First-principles data

Iodine diffusing interstitially in CoSi [P2_13, No. 198] (lowest-energy state has I occupying a Si site with that Si displaced, partial pressures of HI and H2 both 1 bar, assuming dilute solution and no compound) was studied in r2SCAN + harmonic transition-state theory (remark: not checked against measurements; the small cell strains the interstitial, raising its energy; the small cell strains the saddle, raising its energy; one saddle of the network is mostly a move of host atoms, with an assumed prefactor), where its log₁₀ of the permeability Φ (atoms m⁻¹ s⁻¹) at 100 °C equals -188.3, its log₁₀ of the permeability Φ (atoms m⁻¹ s⁻¹) at 400 °C equals -97.4 and its log₁₀ of the permeability Φ (atoms m⁻¹ s⁻¹) at 800 °C equals -55.2.
Within RPBE + harmonic transition-state theory on rescaled r2SCAN geometries and vibrations, argon diffusing interstitially in TaN [P-6m2, No. 187] (Ar_N configuration at rest, fastest-diffusing direction [001], Ar pressure 1 bar, dilute-solution approximation, compound formation suppressed) (remark: not checked against measurements; the small cell strains the interstitial, raising its energy; a lower, broken-up form of the interstitial isn't counted; the small cell strains the saddle, raising its energy; a lower path may have been missed; reaching this path from the most stable site may cost more) is found to have a log₁₀ of the permeability Φ (atoms m⁻¹ s⁻¹) at 100 °C of -245.6, a log₁₀ of the permeability Φ (atoms m⁻¹ s⁻¹) at 400 °C of -129.4 and a log₁₀ of the permeability Φ (atoms m⁻¹ s⁻¹) at 800 °C of -75.6.